We ran r2SCAN+rVV10 on rev-vdW-DF2 geometries on an ordered monolayer of the alkyne C20H38 (R-C≡CH → RCC* + ½ H2, R = octadecyl) on clean Ag(111) single-crystal surface (5.56 molecules per square nanometre, with 2 in the computational cell) (remark: not checked against measurements) and found that its reaction energy per molecule relative to the uncoated surface and gas-phase molecules (negative = favorable) is -1.71 eV and its bare-surface work function Φ$_{0}$ is 4.53 eV.
When an ordered monolayer of the aminosilane C10H17NSi (O-H* + R-SiMe2(NMe2) → O-SiMe2R* + HNMe2, R = phenyl) on hydroxylated wurtzite ZnO(0001), with 5.6 bridging OH per nm² (2.22 molecules per square nanometre, with 2 in the computational cell) is calculated with r2SCAN+rVV10 on rev-vdW-DF2 geometries (remark: not checked against measurements; the polar slab has an unscreened field), the reaction energy per molecule relative to the uncoated surface and gas-phase molecules (negative = favorable) is -1.31 eV.
We ran r2SCAN+rVV10 on rev-vdW-DF2 geometries on an ordered monolayer of the phosphonic acid C10H6F17O3P (R-PO(OH)2 → RPO3H* + ½ H2, R = 1H,1H,2H,2H-perfluorodecyl) on clean Ni(111) single-crystal surface (3.21 molecules per square nanometre, with 1 in the computational cell) (remark: not checked against measurements) and found that its reaction energy per molecule relative to the uncoated surface and gas-phase molecules (negative = favorable) is -2.69 eV and its bare-surface work function Φ$_{0}$ is 5.02 eV.
We ran rev-vdW-DF2 on an ordered monolayer of the phosphonic acid C6H2F5O3P (R-PO(OH)2 → RPO3H* + ½ H2, R = pentafluorophenyl) on clean Al(111) single-crystal surface (3.63 molecules per square nanometre, with 2 in the computational cell) (remark: not checked against measurements; a thicker slab binds a little more weakly) and found that its reaction energy per molecule relative to the uncoated surface and gas-phase molecules (negative = favorable) is -2.81 eV and its area-normalized reaction energy with respect to the uncoated substrate and the vapor (negative values favorable) is -10.2 eV/nm².
When an ordered monolayer of the phosphonic acid C11H25O3P (R-PO(OH)2 → RPO3H* + ½ H2, R = undecyl) on clean (110) facet of NiAl (4.33 molecules per square nanometre, with 1 in the computational cell) is calculated with rev-vdW-DF2 (remark: not checked against measurements), the reaction energy per molecule relative to the uncoated surface and gas-phase molecules (negative = favorable) is -3.20 eV, the area-normalized reaction energy with respect to the uncoated substrate and the vapor (negative values favorable) is -13.8 eV/nm² and the bare-surface work function Φ$_{0}$ is 4.95 eV.
We ran BEEF-vdW on rev-vdW-DF2 geometries on an ordered monolayer of the phosphonic acid C12H24F3O3P (R-PO(OH)2 → RPO3H* + ½ H2, R = 12,12,12-trifluorododecyl) on bare Pt(111) (3.75 molecules per nm², 1 per cell) (remark: not checked against measurements) and found that its reaction energy per molecule relative to the uncoated surface and gas-phase molecules (negative = favorable) is -1.24 eV and its bare-surface work function Φ$_{0}$ is 5.92 eV.
We ran BEEF-vdW on rev-vdW-DF2 geometries on an ordered monolayer of the carboxylic acid C12H24O2 (R-COOH → RCOO* + ½ H2, R = undecyl) on clean Ta(110) single-crystal surface (4.35 molecules per square nanometre, with 1 in the computational cell) (remark: not checked against measurements; a carboxylate has bent over, and binds through its carbon too) and found that its reaction energy per molecule relative to the uncoated surface and gas-phase molecules (negative = favorable) is -3.52 eV.
We ran optB88-vdW on rev-vdW-DF2 geometries on an ordered monolayer of the carboxylic acid C7H5F9O2 (R-COOH → RCOO* + H*, R = 1H,1H,2H,2H-perfluorohexyl, H* on a surface anion) on bare monoclinic HfO2(-111) (3.44 molecules per nm², 3 per cell) (remark: not checked against measurements) and found that its reaction energy per molecule relative to the uncoated surface and gas-phase molecules (negative = favorable) is -3.03 eV.
We ran optB88-vdW on rev-vdW-DF2 geometries on an ordered monolayer of the carboxylic acid C13H26O2 (R-COOH → RCOO* + H*, R = dodecyl, H* on a surface anion) on uncovered (110) surface of TiO$_{2}$ with the rutile structure (3.49 molecules per square nanometre, with 2 in the computational cell) (remark: not checked against measurements; sensitive to the slab's thickness) and found that its reaction energy per molecule relative to the uncoated surface and gas-phase molecules (negative = favorable) is -3.03 eV.
We ran optB88-vdW on rev-vdW-DF2 geometries on an ordered monolayer of the thiol C12H26S (R-SH → RS* + H*, R = dodecyl, H* on a surface anion) on clean (110) facet of RuO$_{2}$ (3.4 molecules per square nanometre, with 2 in the computational cell) (remark: not checked against measurements; r2SCAN+rVV10's magnetism here may be an artefact; without spin, though the layer may be magnetic) and found that its reaction energy per molecule relative to the uncoated surface and gas-phase molecules (negative = favorable) is -3.41 eV.
We ran r2SCAN+rVV10 on rev-vdW-DF2 geometries on an ordered monolayer of the amine C8H19N (R-NH2 → RNH2*, R = octyl) on bare θ-TaN(0001), ending in Ta (4.48 molecules per nm², 1 per cell) (remark: not checked against measurements; the uncoated surface has a lower, rebuilt form) and found that its reaction energy per molecule relative to the uncoated surface and gas-phase molecules (negative = favorable) is -1.78 eV.
We ran optB88-vdW on rev-vdW-DF2 geometries on an ordered monolayer of the silanetriol C2H8O3Si (O-H* + R-Si(OH)3 → O-Si(OH)2R* + H2O, R = ethyl) on 4H-SiC(0001) with one OH on every top-layer Si atom (4.07 molecules per square nanometre, with 1 in the computational cell) (remark: not checked against measurements; on the hexagonally stacked one of this polytype's two terraces; the silanes aren't cross-linked) and found that its reaction energy per molecule relative to the uncoated surface and gas-phase molecules (negative = favorable) is -0.66 eV.